Computed values

Task: estimate the HSE06 hybrid DFT result for monoclinic ordered Ba0.5Sr0.5SbO3 [Cm, No. 8].
Answer: theoretical energy gap 1.64 eV

Task: estimate the HSEsol result for tetragonal NbSiSe [P4/nmm, No. 129].
Answer: theoretical energy gap 0.00 eV

Q: What does DFT (PBEsol) give for FeNiP [P-62m] (on the lattice of FeNiAs)?
A: The theoretical energy gap is 0.00 eV.

Task: estimate the r²SCAN+rVV10 result for tetragonal Cs2NiCl5 [P4/mmm, No. 123].
Answer: theoretical energy gap 0.91 eV

Task: estimate the rev-vdW-DF2 result for Rh2In2Sn [P-3m1].
Answer: theoretical energy gap 0.00 eV

Task: estimate the HSE12s result for TaS3 [P21/m] (remark: doubtful: a missing or small moment may come from starting with too little spin, or none).
Answer: theoretical energy gap 0.00 eV
In experiments on TaS3 (orthorhombic, C2221), the band gap is 0.14 eV (Peierls (CDW) gap, low-temperature state below 215 K, resistivity vs temperature).

Q: What does HSE06 hybrid DFT give for In6TaVO8 [Pmm2] (-0.8% biaxial strain in the (001) plane)?
A: The theoretical energy gap is 1.85 eV.

Q: What does HSE06+D3 give for rhombohedral KAg2PCl6 [R3, No. 146]?
A: The theoretical energy gap is 3.96 eV.